Computed values

crystal	system	functional	remark	EB(Y 3d5/2) (adsorbate-free surface E_vac = 0, calibrated to one experimental line) [eV]
surface-fluorinated bixbyite Y2O3(111) (3.1 F_br/nm²)	surface Y atom (bonded to 5 O, and to O of the adsorbate; 1.4 Å below the adsorbate-free surface's top heavy atom) beside reacted acetylacetone (enol) (split into C5H7O2 (on Y) and H (on O)), at a coverage of 0.52/nm²	r2SCAN ΔSCF on r2SCAN+rVV10 geometries	its lab check passed, but had no case like this; its calibration, in a metal, may not carry over; other products may be lower; less sure for a transition metal in a compound	161.37